First-principles data

Ca2SnTe3 (space group P-3m1); DFT (r2SCAN); E_f -1.34 eV per atom